Within r2SCAN+rVV10, delafossite AgCoO$_2$ [R-3m, rhombohedral] is found to have a D$_{calc}$ of 7.67 g/cm³, a decomposition energy ΔE$_d$ (compound minus competing phases) of -106 meV atom⁻¹ and an atomization energy per atom of 4.50 eV per atom.